Calculated properties

Within LAK on r²SCAN geometries, an O atom (bonded to 2 Ga and 1 Zn; 2.93 Å from the defect) at an O vacancy holding two H (charge +2; as one H on metal and a hydroxyl; the missing O was bonded to 3 Ga; nearest metals Ga at 1.6 Å, Ga at 2.0 Å, Ga at 2.3 Å, Zn at 3.1 Å and Ga at 3.2 Å) in amorphous GaZnO_x (Ga/Zn = 2/1) (remark: such values missed their lab check; a learned potential made the glass) is found to have a ¹⁷O quadrupole coupling constant (C_Q) of 5.47 MHz.

Within r²SCAN with semicore states, an O atom (bonded to 2 In and 2 Zn at 1.95 to 2.26 Å) in amorphous InGaZnO4 of low density (5.24 g/cm³) (defect-free, quenched sample 8) (remark: such values missed their lab check; a learned potential made the glass) is found to have a ¹⁷O quadrupole coupling constant (C_Q) of -1.50 MHz.

An O atom (bonded to 1 In and 2 Ga; 3.98 Å from the defect) at an O vacancy holding two H (charge 0; as two H on metals; the missing O was bonded to 2 In and 1 Ga; nearest metals Ga at 1.9 Å, In at 2.1 Å, In at 2.2 Å, Ga at 3.6 Å and In at 3.7 Å) in amorphous InGaO_x (In/Ga = 1/1) was studied in HSE06 on r²SCAN geometries (remark: such values missed their lab check; a learned potential made the glass), where its ¹⁷O quadrupole coupling constant (C_Q) equals 5.30 MHz.

An O atom (bonded to 3 In and 1 Zn; 3.92 Å from the defect) at an O vacancy holding one H (charge -1; as H on metal; the missing O was bonded to 3 In; nearest metals In at 2.0 Å, In at 2.0 Å, In at 2.2 Å, In at 3.3 Å and In at 3.8 Å) in amorphous InZnO_x (In/Zn = 2/1) was studied in LAK on r²SCAN geometries (remark: such values missed their lab check; a learned potential made the glass; the structure isn't a minimum in HSE06; it may ionize in a larger cell; metals trap two of the electrons, and in HSE06 such forms are almost never as stable as charge +1; includes a lasting rearrangement of the glass), where its ¹⁷O quadrupole coupling constant (C_Q) equals -2.92 MHz.

An O atom (bonded to 4 In at 2.13 to 2.23 Å) in a-In–Ga–Zn–O with cation ratio In:Ga:Zn = 5:1:6 (defect-free, melt-quenched sample 1) was studied in LAK on r²SCAN geometries (remark: such values missed their lab check; a learned potential made the glass), where its ¹⁷O quadrupole coupling constant (C_Q) equals 2.06 MHz.

Within LAK on r²SCAN geometries, an O atom (bonded to 2 Ga and 1 Zn; 3.15 Å from the defect) at an O vacancy (charge +2; the missing O was bonded to 1 In and 2 Ga; nearest metals In at 2.2 Å, Ga at 2.2 Å, Ga at 2.3 Å, In at 3.4 Å and Zn at 3.4 Å) in a-In–Ga–Zn–O with cation ratio In:Ga:Zn = 2:3:1 (remark: such values missed their lab check; a learned potential made the glass) is found to have a ¹⁷O quadrupole coupling constant (C_Q) of 5.43 MHz.

Within r2SCAN, an O atom (bonded to 2 In and 2 Zn; 3.24 Å from the defect) at an O vacancy (charge +2; the missing O was bonded to 2 In and 2 Zn; nearest metals Zn at 2.5 Å, Zn at 2.5 Å, In at 2.5 Å, In at 3.0 Å and Zn at 3.1 Å) in amorphous In-Ga-Zn oxide (In:Ga:Zn = 2:1:3) (remark: such values missed their lab check; a learned potential made the glass) is found to have a ¹⁷O quadrupole coupling constant (C_Q) of -2.23 MHz and a quadrupolar asymmetry parameter ηQ of 0.26.

An O atom (bonded to 1 In, 1 Ga and 1 Zn at 1.84 to 2.11 Å) in amorphous In-Ga-Zn oxide (In:Ga:Zn = 2:2:1) (defect-free, quenched sample 8) was studied in r2SCAN (remark: such values missed their lab check; a learned potential made the glass), where its ¹⁷O quadrupole coupling constant (C_Q) equals 4.71 MHz and its quadrupolar asymmetry parameter ηQ equals 0.38.

An O atom (bonded to 2 In and 1 Zn; 2.53 Å from the defect) at an O vacancy (charge 0; the missing O was bonded to 1 In and 2 Ga; nearest metals Ga at 1.5 Å, In at 1.7 Å, Ga at 2.9 Å, In at 3.0 Å and Zn at 3.2 Å) in a-In–Ga–Zn–O with cation ratio In:Ga:Zn = 4:2:3 was studied in HSE06 on r²SCAN geometries (remark: such values missed their lab check; a learned potential made the glass), where its ¹⁷O quadrupole coupling constant (C_Q) equals 6.00 MHz.

An O atom (bonded to 4 Zn; 2.81 Å from the defect) at an O vacancy holding one H (charge -1; as H on metal; the missing O was bonded to 1 Ga and 3 Zn; nearest metals Zn at 1.5 Å, Zn at 1.6 Å, Zn at 1.8 Å, Zn at 2.0 Å and Zn at 3.3 Å) in amorphous GaZnO_x (Ga/Zn = 1/2) was studied in LAK on r²SCAN geometries (remark: such values missed their lab check; a learned potential made the glass; metals trap two of the electrons, and in HSE06 such forms are almost never as stable as charge +1), where its ¹⁷O quadrupole coupling constant (C_Q) equals 2.32 MHz.

Within LAK on r²SCAN geometries, an O atom (bonded to 1 Ga and 2 Zn; to 2 Ga and 1 Zn without the defect; 3.24 Å from the defect) at an O vacancy (charge +2; the missing O was bonded to 1 In, 1 Ga and 2 Zn; nearest metals Zn at 2.4 Å, In at 2.5 Å, Zn at 2.7 Å, Zn at 2.9 Å and Ga at 3.0 Å) in a-In–Ga–Zn–O with cation ratio In:Ga:Zn = 1:1:2 (remark: such values missed their lab check; a learned potential made the glass; includes a lasting rearrangement of the glass) is found to have a ¹⁷O quadrupole coupling constant (C_Q) of 4.69 MHz.

Within HSE06 on r²SCAN geometries, an O atom (bonded to 2 In and 2 Zn; 3.40 Å from the defect) at an O vacancy (charge 0; the missing O was bonded to 2 In and 3 Zn; nearest metals Zn at 1.7 Å, In at 2.0 Å, Zn at 2.2 Å, Zn at 2.6 Å and In at 2.6 Å) in amorphous In-Zn oxide (In:Zn = 1:1) (remark: such values missed their lab check; a learned potential made the glass) is found to have a ¹⁷O quadrupole coupling constant (C_Q) of -2.42 MHz.

Within HSE06 on r²SCAN geometries, an O atom (of a hydroxyl; neighbours Ga at 1.95 Å (which has 5 O), Ga at 2.03 Å (6 O), In at 2.32 Å (5 O); H at 0.994 Å; 0.99 Å from the defect) at interstitial H (charge +1; as a hydroxyl; nearest metals Ga at 2.5 Å, Ga at 2.6 Å, Ga at 2.6 Å, In at 2.8 Å and In at 2.9 Å) in amorphous InGaO_x (In/Ga = 2/1) (remark: such values missed their lab check; a learned potential made the glass) is found to have a ¹⁷O quadrupole coupling constant (C_Q) of -5.15 MHz and a quadrupolar asymmetry parameter ηQ of 0.81.

An O atom (bonded to 4 In; 2.61 Å from the defect) at interstitial H (charge -1; as H on metal; nearest metals Zn at 1.6 Å, In at 2.0 Å, In at 2.4 Å, Zn at 2.8 Å and Ga at 3.7 Å) in amorphous In-Ga-Zn oxide (In:Ga:Zn = 2:1:1) was studied in HSE06 on r²SCAN geometries (remark: such values missed their lab check; a learned potential made the glass; usually not the lowest form at this charge; includes a lasting rearrangement of the glass), where its ¹⁷O quadrupole coupling constant (C_Q) equals -2.15 MHz.

Within r2SCAN, an O atom (bonded to 1 In and 3 Zn; 3.94 Å from the defect) at an O vacancy holding two H (charge +2; as one H on metal and a hydroxyl; the missing O was bonded to 2 In and 2 Zn; nearest metals Zn at 1.8 Å, Zn at 2.3 Å, In at 2.5 Å, In at 2.6 Å and Zn at 2.8 Å) in amorphous InZnO_x (In/Zn = 1/3) (remark: such values missed their lab check; a learned potential made the glass) is found to have a ¹⁷O quadrupole coupling constant (C_Q) of -1.95 MHz and a quadrupolar asymmetry parameter ηQ of 0.64.

Within LAK on r²SCAN geometries, an O atom (bonded to 3 In and 1 Zn at 1.90 to 2.27 Å) in amorphous In-Ga-Zn oxide (In:Ga:Zn = 3:1:2) (defect-free, quenched sample 6) (remark: such values missed their lab check; a learned potential made the glass; the sign means little, as η is near 1) is found to have a ¹⁷O quadrupole coupling constant (C_Q) of -1.44 MHz.

An O atom (neighbours Ga at 1.81 Å (which has 4 O), Ga at 1.81 Å (4 O); 2.89 Å from the defect) at an O vacancy (charge 0; the missing O was bonded to 3 Ga; nearest metals Ga at 1.4 Å, Ga at 1.5 Å, Ga at 2.3 Å, Ga at 3.2 Å and Ga at 3.6 Å) in non-crystalline Ga2O3 was studied in r2SCAN (remark: such values missed their lab check; a learned potential made the glass), where its ¹⁷O quadrupole coupling constant (C_Q) equals 5.23 MHz and its quadrupolar asymmetry parameter ηQ equals 0.75.

An O atom (bonded to 1 In and 2 Ga at 1.86 to 2.05 Å) in a-In–Ga–Zn–O with cation ratio In:Ga:Zn = 1:3:2 (defect-free, melt-quenched sample 5) was studied in r²SCAN with semicore states (remark: such values missed their lab check; a learned potential made the glass), where its ¹⁷O quadrupole coupling constant (C_Q) equals 4.72 MHz.

An O atom (bonded to 4 In; 3.48 Å from the defect) at an O vacancy holding one H (charge +1; as H on metal; the missing O was bonded to 4 In; nearest metals In at 1.8 Å, In at 2.6 Å, In at 2.6 Å, In at 3.6 Å and In at 3.6 Å) in non-crystalline In2O3 was studied in r2SCAN (remark: such values missed their lab check; a learned potential made the glass; includes a lasting rearrangement of the glass), where its ¹⁷O quadrupole coupling constant (C_Q) equals 2.61 MHz and its quadrupolar asymmetry parameter ηQ equals 0.60.

Within r2SCAN, an O atom (bonded to 2 In and 1 Ga; to 1 In and 2 Ga without the defect; 2.29 Å from the defect) at an O vacancy holding one H (charge +1; as H on metal; the missing O was bonded to 1 In and 2 Ga; nearest metals Ga at 1.8 Å, In at 1.9 Å, Ga at 2.2 Å, Ga at 3.6 Å and Ga at 3.7 Å) in a-In–Ga–Zn–O with cation ratio In:Ga:Zn = 1:2:1 (remark: such values missed their lab check; a learned potential made the glass; includes a lasting rearrangement of the glass) is found to have a ¹⁷O quadrupole coupling constant (C_Q) of 5.08 MHz and a quadrupolar asymmetry parameter ηQ of 0.67.

An O atom (bonded to 1 Ga and 3 Zn; 3.41 Å from the defect) at an O vacancy holding two H (charge +2; as one H on metal and a hydroxyl; the missing O was bonded to 1 Ga and 2 Zn; nearest metals Ga at 1.8 Å, Zn at 1.9 Å, Zn at 2.9 Å, Ga at 3.3 Å and Zn at 3.4 Å) in a-In–Ga–Zn–O with cation ratio In:Ga:Zn = 1:1:4 was studied in LAK on r²SCAN geometries (remark: such values missed their lab check; a learned potential made the glass), where its ¹⁷O quadrupole coupling constant (C_Q) equals 3.35 MHz.

Within HSE06 on r²SCAN geometries, an O atom (bonded to 3 In and 1 Zn; 2.91 Å from the defect) at interstitial H (charge +1; as a hydroxyl; nearest metals In at 2.5 Å, In at 2.5 Å, In at 3.0 Å, In at 3.0 Å and In at 3.0 Å) in a-In–Ga–Zn–O with cation ratio In:Ga:Zn = 5:1:3 (remark: such values missed their lab check; a learned potential made the glass) is found to have a ¹⁷O quadrupole coupling constant (C_Q) of 2.89 MHz.

An O atom (bonded to 1 In and 2 Zn at 1.86 to 2.13 Å) in amorphous In-Ga-Zn oxide (In:Ga:Zn = 2:1:2) (defect-free, quenched sample 4) was studied in HSE06 on r²SCAN geometries (remark: such values missed their lab check; a learned potential made the glass), where its ¹⁷O quadrupole coupling constant (C_Q) equals -3.51 MHz.

An O atom (bonded to 2 In, 1 Ga and 1 Zn at 1.88 to 2.58 Å) in a-In–Ga–Zn–O with cation ratio In:Ga:Zn = 3:2:1 (defect-free, melt-quenched sample 1) was studied in HSE06 on r²SCAN geometries (remark: such values missed their lab check; a learned potential made the glass; the sign means little, as η is near 1), where its ¹⁷O quadrupole coupling constant (C_Q) equals 2.65 MHz.

An O atom (bonded to 2 Ga and 1 Zn; 2.49 Å from the defect) at interstitial H (charge -1; as H on metal; nearest metals Zn at 1.6 Å, Ga at 2.2 Å, Ga at 2.4 Å, Ga at 2.9 Å and Ga at 3.0 Å) in amorphous GaZnO_x (Ga/Zn = 1/1) was studied in r2SCAN (remark: such values missed their lab check; a learned potential made the glass; usually not the lowest form at this charge), where its ¹⁷O quadrupole coupling constant (C_Q) equals 4.98 MHz and its quadrupolar asymmetry parameter ηQ equals 0.81.